DFT results

According to r2SCAN meta-GGA, Ni2Y2Zr in Immm has a 4d-projected local density of states at the Fermi level per eV per yttrium atom of 1.00, a 4d-projected local density of states at the Fermi level per eV per zirconium atom of 1.04 and a 3d-projected local density of states at the Fermi level per eV per nickel atom of 0.38.